DFT results

oP10-CrB4 by r²SCAN → Debye temperature ΘD from the average sound velocity 1353 K